First-principles data

Ga2AgRhLa(100) (P4/nmm, tetragonal), 4.3 Å film by DFT-r2SCAN => mean nearest-neighbour distance 2.576 Å, height difference between the highest and lowest nuclei in the film 3.049 Å, shortest interatomic distance 2.510 Å
Co2Fe2Mn3(11-20) (R-3m, rhombohedral), 4.8 Å film by vdW-DF3-opt1 (remark: doubtful) => WF 4.78 eV
KNa2Sb (Fm-3m), (110) surface, 5.4 Å film by DFT-HSE06 (remark: doubtful: it includes the strain energy of another functional's geometry) => surface energy 0.29 J/m2
ZnMg2O3(001) (P4/nmm, tetragonal), 12.7 Å film by HSE12s => calculated min. direct gap 4.490 eV
CuAg4Mg5(110) (P4/mmm, tetragonal), 9.1 Å film by PET-OMat-S (machine-learned potential) => surface energy 0.84 J/m2
Ti2Ta2Ru3Cu (R3m), (11-20) surface, 8.7 Å film by DFT-r2SCAN => surface energy 2.27 J/m2
CuAl2, (010) slab, about 8 Å thick ({110} on the underlying cubic axes), with Co for the outermost Cu by DFT-HSE06 => calculated bandgap 0.00 eV
ScPoBr (Pmmn, orthorhombic) by rVV10 => volume 32.2 A^3/atom
SnHg2Rb2I4(101) (I4/mmm, tetragonal), 6.3 Å film by MACE-MPA-0 (machine-learned potential) => surface energy 0.07 J/m2
Sn2Si2CGe3 (Cmm2) by DFT-PBEsol => E_form 0.25 eV per atom
Pb2SnSTe2 (I4/mmm) by DFT-PBEsol => volume 30.5 A^3/atom
AlMg3B8 (P6/mmm, hexagonal) by MS2 => electronic density of states near the Fermi level (within about 0.4 eV) 0.168 states/eV per atom
LuWO4 (P2/c) by DFT-r2SCAN => electronic density of states near the Fermi level (within about 0.4 eV) 0.383 states/eV per atom
Al3IrMg2 (P6_3/mmc, hexagonal) by OFR2 (remark: doubtful: it includes the strain energy of another functional's geometry) => E_form -0.44 eV per atom
ordered Hf0.8Zr0.2S1.6Te0.4, 2D slab by HSEsol+SOC => EA 4.90 eV
U4SbPN4 (Cmmm, orthorhombic) by DFT-PBEsol => average nearest-neighbor distance around P (CN = 22) 3.492 Å
D019 Co3Pt (P63/mmc), (0001) surface, 4.1 Å film by r2SCAN+SOC => electronic density of states near the Fermi level (within about 0.2 eV) 0.858 states/eV per atom, largest atomic spin magnetic moment 2.107 μB, magnitude of the largest atomic orbital magnetic moment 0.123 μB
La2Sc4Ge3O2 (I4/mmm) by r2SCAN+rVV10 => electronic density of states near the Fermi level (within about 0.4 eV) 0.558 states/eV per atom
Zr2Lu2O7(110) (C2/m, monoclinic), 10.9 Å film by HISS => VBM depth below vacuum 8.17 eV
PtMo (Pmma, orthorhombic) by HSEsol => calculated bandgap 0.00 eV
calcium dioxide, (001) slab, about 14 Å thick, with Ba for the outermost Ca by DFT-HSE06 => calculated bandgap 1.58 eV
CrAl (Imma), (110) surface, 11.0 Å film by PBEsol+DMFT => largest local d moment surviving at long times in the paramagnet 3.032 μB, largest instantaneous d-shell magnetic moment 3.415 μB
BiSF, sheet by DFT-HSE06 (remark: doubtful) => VBM depth below vacuum 7.59 eV
Ga2HgS2Se2 (P1, triclinic) by sX-LDA => calculated maximum gap around the Fermi energy 1.870 eV, calculated ε(lowest unoccupied) − ε(highest occupied) 1.870 eV